Simulation summary

Ta monovacancy in a-Cu50Ta50, unweighted average over sites | PBEsol on r2SCAN geometries (remark: not checked against measurements; a learned potential made the glass; only 2 sites gave a value; sites were chosen for an easy hop of the host's atom) | E_m (adjacent Ta atom into the vacancy): 0.38 eV
a vacancy of Ta in amorphous Ru37Ta37N26, mean over sites | DFT-r2SCAN (remark: not checked against measurements; a learned potential made the glass; only 2 sites gave a value; sites were chosen for an easy hop of the host's atom) | E_m (adjacent Ta atom into the vacancy): 1.51 eV
Ta monovacancy in a-Ta4N, unweighted average over sites | RPBE on r2SCAN geometries (remark: not checked against measurements; a learned potential made the glass; sites were chosen for an easy hop of the host's atom) | E_m (adjacent Ta atom into the vacancy): 0.75 eV
Ta monovacancy in a-Ir45Ta55, unweighted average over sites | PBEsol on r2SCAN geometries (remark: not checked against measurements; a learned potential made the glass; only 2 sites gave a value; sites were chosen for an easy hop of the host's atom) | E_m (adjacent Ta atom into the vacancy): 0.45 eV